| Crystal | Symmetry | Functional | net moment μ_net with unconstrained spin directions [μB per formula unit] |
|---|---|---|---|
| dimanganese arsenide (Mn₂As) | #129 | r2SCAN, by a search for non-collinear orders | 0.00 |